Li2BaSi [Pmmn], valence-band holes
functional: r2SCAN+SOC
remark: The undoped crystal's own electrons and holes change the coefficient by 10 μV/K or more up to 10²⁰ per cm³ at 300 K, up to 10²⁰ at 600 K and up to 10²⁰ at 900 K, and the second set's often at heavier doping and lower temperature too. Those values hang on the overlap, and on giving electrons and holes the same relaxation time. r2SCAN can close a real gap. HSE06 gives these bands no gap
Seebeck coefficient at 900 K (doping 1e+18 per cm³): 9 μV/K
Seebeck coefficient at 900 K (doping 1e+19 per cm³): 11 μV/K
Seebeck coefficient at 900 K (doping 1e+20 per cm³): 27 μV/K
Seebeck coefficient at 900 K (doping 1e+21 per cm³): 56 μV/K

Ag2CdSiSe3S [Cm]
functional: r2SCAN+SOC
remark: The undoped crystal's own electrons and holes change the coefficient by 10 μV/K or more up to 10¹⁸ per cm³ at 900 K, and the second set's often at heavier doping and lower temperature too. Those values hang on the gap, and on giving electrons and holes the same relaxation time. r2SCAN usually makes a gap too narrow. HSE06 gives these bands a gap of 1.51 eV
undoped Seebeck coefficient with scattering by density of states (600 K): -770 μV/K
undoped Seebeck coefficient with scattering by density of states (900 K): -506 μV/K

LaInTeO6 [P312]
functional: r²SCAN
static dielectric constant: 13.6

Gd5As2O10I [C2/m], at 600 K
functional: r²SCAN
cubic forces at classical thermal displacements percent of harmonic: 21
four phonon percent of heat carrying phonons scattering: 16
tunnelling percent of conductivity: 34

orthorhombic BaF2 [Pnma], electrons
functional: r2SCAN+SOC
highest power factor over relaxation time (300 K): 4.2 ×10¹⁰ W/(m K² s)
highest power factor over relaxation time (600 K): 14 ×10¹⁰ W/(m K² s)
highest power factor over relaxation time (900 K): 27 ×10¹⁰ W/(m K² s)

In2SiF6 [Fmmm], valence-band holes
functional: HSE06+SOC
Seebeck coefficient at 900 K (doping 1e+18 per cm³): 654 μV/K
Seebeck coefficient at 900 K (doping 1e+19 per cm³): 456 μV/K
Seebeck coefficient at 900 K (doping 1e+20 per cm³): 261 μV/K
Seebeck coefficient at 900 K (doping 1e+21 per cm³): 94 μV/K

C8H20Cu3N2O14P4 [P-1]
functional: r2SCAN+rVV10
rms displacement at 298 K (Cu, a): 0.116 Å
rms displacement at 298 K (Cu, b): 0.085 Å
rms displacement at 298 K (Cu, c): 0.105 Å
rms displacement at 298 K (C, a): 0.138 Å
rms displacement at 298 K (C, b): 0.128 Å
rms displacement at 298 K (C, c): 0.150 Å

ZnFe2F6 [P42/mnm]
functional: r2SCAN+U
mean phonon frequency (Zn): 189 cm-1
mean phonon frequency (Fe): 217 cm-1
mean phonon frequency (F): 283 cm-1

silver(I) hexafluorophosphate (AgPF6) [Fm-3m]
functional: r²SCAN
remark: has imaginary modes
most imaginary phonon frequency: -51 cm-1
highest phonon frequency: 894 cm-1
highest longitudinal phonon frequency at gamma: 894 cm-1

Cs2NbF6 [C2/m]
functional: PBEsol+U
highest polar longitudinal frequency: 587 cm-1

yttrium heptatantalate (YTa7O19) [P-6c2]
functional: r²SCAN
thermal pressure at 300 K (a): 4.3 MPa/K
thermal pressure at 300 K (b): 4.3 MPa/K
thermal pressure at 300 K (c): 1.9 MPa/K

Ba4AgAuO6 [Cmcm], at 300 K
functional: r²SCAN
lattice thermal conductivity: 2.7 W/(m K)
isotopically pure lattice thermal conductivity: 2.7 W/(m K)
lattice thermal conductivity in 100 nm grains: 1.9 W/(m K)
lattice thermal diffusivity: 1.4 mm²/s
isochoric heat capacity: 2.00 MJ/(m³ K)
heat capacity weighted anharmonic linewidth percent of frequency: 3.4